orthorhombic Sc2InN3 in Immm; r2SCANh; calculated band gap: 2.23 eV
tetragonal CuSi2 in P4/mmm; OFR2; ΔE_f: 0.30 eV atom⁻¹
trigonal BiSb3Te4I4 in P3m1; DFT (LDA); ΔE_f: -0.45 eV atom⁻¹
orthorhombic Mg2CdTi3Ru3Ir3 in Imm2; MACE-MPA-0 (machine-learned potential); incompressibility: 186 GPa